{"compound": "rhombohedral Ti₄MoC₂N₃", "space_group": "R3m", "method": "GGA-PBEsol", "density of states within about 0.2 eV of the Fermi energy [states/eV per atom]": 0.403}
{"compound": "HfSnPt2Te8", "space_group": "P2/m", "method": "r2SCAN+rVV10", "mean distance d_avg of the 3 nearest atoms from the Te site [angstrom]": 2.815}
{"compound": "monoclinic W₅Co₂Ni₅", "space_group": "C2/m", "method": "PET-OMat-S (machine-learned potential)", "average volume per atom [Å^3/atom]": 13}
{"compound": "KVSe2O8", "space_group": "C2/m", "method": "rMGGAC", "largest single-site spin moment (m_max) [μ_B]": 1.852}
{"compound": "orthorhombic Y₂Ni₂In", "space_group": "Immm", "method": "r²SCAN", "formation energy [eV atom⁻¹]": -0.5}
{"compound": "trigonal LuHBrI", "space_group": "P3̄m1", "method": "optB88-vdW", "bulk modulus K [GPa]": 35}
{"compound": "tetragonal ReNi₅Al", "space_group": "P4/mmm", "method": "rev-vdW-DF2", "density of states within about 0.4 eV of the Fermi energy [states/eV per atom]": 0.893}
{"compound": "rhombohedral CoPdSe₃", "space_group": "R3c", "method": "PET-OMAD-S (machine-learned potential)", "average volume per atom [Å^3/atom]": 18}
{"compound": "FeCo4Ni2", "space_group": "R3m", "system": "-1% biaxial strain in the (0001) plane", "method": "SevenNet-0 (machine-learned potential)", "strain energy per atom [meV atom⁻¹]": 2.729, "mean in-plane stress (negative in compression) [GPa]": -4.400}
{"compound": "trigonal Ac₂SeTeCl₂", "space_group": "P3̄m1", "method": "r²SCAN", "electron band mass [mₑ]": 0.35}
{"compound": "monoclinic BaSCl", "space_group": "C2/m", "method": "DFT-LDA", "electron band mass [mₑ]": 1.04}
{"compound": "tetragonal Y₃PdCd₂", "space_group": "P4/mmm", "method": "PET-OMat-S (machine-learned potential)", "average volume per atom [Å^3/atom]": 25}